compound & space group & system & functional & remark & result \\
\hline
NbCuAl & I4mm & - & HSE & - & density of states N(E) averaged over approximately EF ± 0.2 eV 0.324 states/eV per atom; mean carrier speed at the Fermi energy 6.112 10⁵ m/s \\
Ca3PtAl3Sn2 & P-62m & - & r²SCAN & - & density of states N(E) averaged over approximately EF ± 0.2 eV 0.359 states/eV per atom \\
Y5Ag & P4/mmm & - & SOGGA & - & density of states N(E) averaged over approximately EF ± 0.2 eV 1.542 states/eV per atom \\
Pd2PtGe2 & Cmc21 & (010) surface, 20.4 Å film & vdW-DF-cx & - & density of states N(E) averaged over approximately EF ± 0.2 eV 0.300 states/eV per atom \\
Sc3SeS2 & Immm & (001) surface plane, 22.2 Å thick & r²SCAN & - & density of states N(E) averaged over approximately EF ± 0.2 eV 0.618 states/eV per atom \\
Sc2Fe3Cu & P6_3/mmc & (10-10) surface plane, 4.2 Å thick & r²SCAN & - & density of states N(E) averaged over approximately EF ± 0.2 eV 0.839 states/eV per atom; spin polarization near EF -44.29 %; maximum atom-resolved spin moment 2.829 μ_B \\
FeCoPt4Ni4 & P4mm & (110) surface plane, 7.5 Å thick & GGA-PBEsol & - & density of states N(E) averaged over approximately EF ± 0.2 eV 1.281 states/eV per atom; spin polarization near EF -50.11 %; maximum atom-resolved spin moment 3.045 μ_B \\
L12 ScRh3 & - & (311) surface plane, 7.0 Å thick & HSE & - & density of states N(E) averaged over approximately EF ± 0.2 eV 0.607 states/eV per atom \\
Hf6Fe5Co & Immm & (001) surface plane, 19.8 Å thick & r²SCAN & - & density of states N(E) averaged over approximately EF ± 0.2 eV 0.507 states/eV per atom; spin polarization near EF 4.08 %; maximum atom-resolved spin moment 2.349 μ_B \\
Pt3In & P63/mmc & - & OFR2 & - & density of states N(E) averaged over approximately EF ± 0.2 eV 0.853 states/eV per atom \\
SrAu2Al2 & I4/mmm & (100) surface plane, 8.6 Å thick & HSE & - & density of states N(E) averaged over approximately EF ± 0.2 eV 0.499 states/eV per atom \\
InBP2 & P3m1 & - & r²SCAN+SOC & - & density of states N(E) averaged over approximately EF ± 0.2 eV 0.096 states/eV per atom \\
RhNiP & P4/nmm & (100) surface plane, 8.7 Å thick & r²SCAN & - & density of states N(E) averaged over approximately EF ± 0.2 eV 0.405 states/eV per atom \\
V8AlGe2 & C2/m & (110) surface plane, 7.9 Å thick & r²SCAN & - & density of states N(E) averaged over approximately EF ± 0.2 eV 0.950 states/eV per atom \\
Co4Pt3Ni & Immm & (010) surface plane, 7.5 Å thick & HISS & doubtful: the cells may be in different spin or electronic states, so their differences needn't come from the stated change & density of states N(E) averaged over approximately EF ± 0.2 eV 0.252 states/eV per atom; spin polarization near EF -13.00 %; maximum atom-resolved spin moment 2.548 μ_B \\
PtPd3Ni4 & I4/mmm & (100) surface plane, 5.7 Å thick & r²SCAN+rVV10 & - & density of states N(E) averaged over approximately EF ± 0.2 eV 0.898 states/eV per atom; spin polarization near EF -70.13 %; maximum atom-resolved spin moment 1.218 μ_B \\
ZrPt5Zn4 & P4/mmm & (110) surface plane, 6.1 Å thick & LDA & doubtful & density of states N(E) averaged over approximately EF ± 0.2 eV 0.371 states/eV per atom \\
Sc5ZrAu4 & P4/mmm & (101) surface plane, 9.8 Å thick & HSE & - & density of states N(E) averaged over approximately EF ± 0.2 eV 0.732 states/eV per atom \\
Ru & R-3m & (0001) surface plane, 17.1 Å thick & HSE & - & density of states N(E) averaged over approximately EF ± 0.2 eV 0.721 states/eV per atom \\
TaW2Mo2 & R-3m & (0001) surface plane, 9.1 Å thick & OFR2 & - & density of states N(E) averaged over approximately EF ± 0.2 eV 0.862 states/eV per atom \\
Sc2Se & Pnma & (100) surface plane, 14.4 Å thick & HSE & - & density of states N(E) averaged over approximately EF ± 0.2 eV 0.700 states/eV per atom \\
MoNi5 & Cmmm & (100) surface plane, 5.3 Å thick & vdW-DF-C09 & - & density of states N(E) averaged over approximately EF ± 0.2 eV 1.369 states/eV per atom \\
Ta3GeSi5 & C2 & (001) surface plane, 13.2 Å thick & GGA-PBEsol & - & density of states N(E) averaged over approximately EF ± 0.2 eV 0.643 states/eV per atom \\
Sc3NiZn2 & P4/mmm & (110) surface plane, 6.8 Å thick & BEEF-vdW & - & density of states N(E) averaged over approximately EF ± 0.2 eV 1.120 states/eV per atom \\